Calculated properties

HISS predicts that a regular silicon-silicon bond near the interface of SiO2 with (001) silicon (structural model 3) (1.6 Å into the Si from interface 1, total charge +1, reaction: Si-H-Si → Si-Si + H on a nearby anion) (remark: one path at one site in one model; not checked against measurements) has an energy barrier from the initial state to the transition state of 1.72 eV. r2SCAN+rVV10 with PBEsol's Born charges and ε∞ predicts that B1 MgO (remark: r2SCAN+rVV10 misses the rise in permittivity seen in real (Be,Mg)O films) has a static ε_r (at 0 K) of 9. scalar-relativistic r2SCAN predicts that the barium–tantalum neutral-atom pair in isolation (for the lowest-energy unrestricted determinant found) has an expectation value of the S² operator with the atoms 0.4 Å apart of 0.75, an expectation value of the S² operator with the atoms 0.45 Å apart of 0.75, an expectation value of the S² operator with the atoms 0.5 Å apart of 0.75, an expectation value of the S² operator with the atoms 0.6 Å apart of 0.75, an expectation value of the S² operator with the atoms 0.7 Å apart of 3.78 and an expectation value of the S² operator with the atoms 0.8 Å apart of 0.76. LAK + Boltzmann transport with a constant relaxation time gives orthorhombic CuTe (r2SCAN-optimized geometry with lattice parameters a < b < c) (remark: the same calculation in r2SCAN missed its lab check on Hall coefficients for a constant mean free path; without dispersion, so weakly bound layers or chains may lie too far apart; the lattice has imaginary phonons at 295 K in one or more functionals; so anisotropic that a polycrystal's value can lie far from the mean; numerically unsure, as it hardly conducts in one direction) an ordinary R_H (B ∥ a, B → 0, 295 K) of -2.85 ×10⁻¹⁰ m³/C, an ordinary low-field Hall coefficient R_H for B ∥ b at 295 K (negative for electrons) of -3.66 ×10⁻¹⁰ m³/C, a normal Hall coefficient at 295 K in a weak magnetic field parallel to c (negative for n-type conduction) of 1.21 ×10⁻¹⁰ m³/C and a direction-averaged ordinary low-field Hall coefficient R_H at 295 K (negative for electrons) of -1.76 ×10⁻¹⁰ m³/C. a collision-limit estimate on ωB97M-V//PBE0-D3(BJ) gives the gas-phase reaction Zn(CF3)2 → Zn(CF3) + CF3 (remark: not checked against measurements) a log10 k_∞ (s⁻¹), upper bound, 200 °C of -13.9, a log10 k_∞ (s⁻¹), upper bound, 300 °C of -8.1 and a log10 k_∞ (s⁻¹), upper bound, 400 °C of -4.1. ωB97M-V//ωB97X-D3(BJ) predicts that gaseous ZnCl2(py) (name: dichloro(pyridine)zinc) has an energy of the optimised cation relative to the vertically ionised molecule of -0.88 eV and an energy change on structural relaxation of the anion after vertical electron attachment of -0.39 eV. HSE06 + Boltzmann transport with a constant relaxation time predicts that Zr5Sb4 in P63/mcm (r2SCAN structure) (remark: the same calculation in r2SCAN missed its lab check on Hall coefficients for a constant mean free path; the mean Hall coefficient's sign depends on the scattering that is assumed; so anisotropic that a polycrystal's value can lie far from the mean) has an ordinary R_H (B ∥ a, B → 0, 295 K) of -9.76 ×10⁻¹⁰ m³/C, a normal Hall coefficient at 295 K in a weak magnetic field parallel to c (negative for n-type conduction) of 8.33 ×10⁻¹⁰ m³/C and a direction-averaged ordinary low-field Hall coefficient R_H at 295 K (negative for electrons) of -3.73 ×10⁻¹⁰ m³/C. DFT-PBEsol gives polar orthorhombic (Pca21) HfO2 with Ce on 6.25% of the cation sites (one Hf30Ce2O64 quasi-random supercell as a single-domain (111) film, equibiaxial strain of -1%, Voigt axes set with 1 on the long axis and 3 on the polarization vector counted from the fluorite structure) (remark: not checked against measurements) a second-order elastic constant C44 of 89 GPa, a second-order elastic constant C55 of 91 GPa and a second-order elastic constant C66 of 130 GPa. transition-state theory on r2SCAN+rVV10 gives Mo(CO)6 adsorbed on a full inhibitor layer of benzotriazole (bound by benzotriazole + OH* → C6H4N3* + H2O; 2.1 per nm²), less one molecule per cell, on amorphous SiO2 with 4.1×10¹⁴ OH/cm² (1.45 nm² supercell, gas pressure 10 Pa) (remark: not checked against measurements; one patch of a glass that a learned potential made; the reference layer relaxed to a lower form; the slab has a lower form; with estimated vibrations) a log10 of the equilibrium fractional coverage by the intact molecule at 250 °C, ignoring reactions of -7.8. DFT-r2SCAN gives an In atom (bonded to 6 O; 2.09 Å from the defect) at an O vacancy holding one H (charge +1; as H on metal; the missing O was bonded to 3 In; nearest metals In at 2.1 Å, In at 2.1 Å, In at 2.1 Å, Ga at 3.5 Å and In at 3.8 Å) in amorphous oxide with a metal composition of In:Ga:Zn = 3:1:1 (remark: not checked against measurements; a learned potential made the glass; without the cell's charged background, about 0.2 eV higher per unit of positive charge; with the core hole its sign may differ) an initial-state indium 1s core-electron binding energy minus its mean value in the film without defects of 0.39 eV and an initial-state In 1s core-level shift (CLS) from the same atom's binding energy in the pristine structure of 0.30 eV. r2SCAN ΔSCF gives a Ga atom (neighbours O at 1.87, 1.88, 1.90 and 1.95 Å; nearest metal In at 3.01 Å; 2.47 Å from the defect) at interstitial H (charge +1; as a hydroxyl; nearest metals Ga at 2.5 Å, In at 2.6 Å, In at 2.8 Å, Zn at 2.8 Å and Ga at 2.8 Å) in InGaZnO4 with an amorphous structure (remark: not checked against measurements; a learned potential made the glass; without the cell's charged background, about 0.2 eV higher per unit of positive charge) a Ga 2p chemical shift in binding energy, referenced to the average of all Ga sites in the defect-free film of 0.65 eV. ωB97M-V//ωB97X-D3(BJ) gives the Si(GeH3)Cl2 + Cl channel of gas-phase Si(GeH3)Cl3 dissociation (remark: not checked against measurements) a bond dissociation energy (BDE) at 0 K of 4.65 eV. DFT-PBEsol predicts that Hf2InC MAX phase (crystal structure from r2SCAN) has a ρ₀λ product along a (constant mean free path approximation) of 15.4 ×10⁻¹⁶ Ω m², a ρ₀λ product along c (constant mean free path approximation) of 64.5 ×10⁻¹⁶ Ω m² and a ρλ (constant λ, from direction-averaged σ) of 20.7 ×10⁻¹⁶ Ω m². DFT-PBEsol predicts that tetragonal (P42/nmc) HfO2 with Si on 9.38% of the cation sites (stress-free, one quasi-random Hf29Si3O64 cell) (remark: not checked against measurements; the tetragonal cell is distorted, and is tetragonal only on average) has a smallest of the three pseudocubic lattice parameters of 5.009 Å, a pseudocubic lattice parameter b_pc, with a_pc ≤ b_pc ≤ c_pc of 5.018 Å and a length of the longest pseudocubic cell edge of 5.210 Å. B2GP-PLYP-D3(BJ)//ωB97X-D3(BJ) predicts that the gas-phase dissociative electron attachment e⁻ + MoF2(NH2) → MoF(NH2) + F⁻ (remark: not checked against measurements) has a thermochemical onset at 0 K of 2.14 eV. r2SCAN+rVV10 gives a freestanding HfO2 membrane with (101) faces and 8 cation layers, derived from the polar oIII polymorph (Pca2_1) ([001] polar axis, added O coverage of 1 per 36 Å² on each face, bound as peroxide) (remark: not checked against measurements; it may have no barrier to the lower form; only metastable) a Δd_7,8/d_bulk (cation layers counted from the positive-polarization face) of -11.0 %.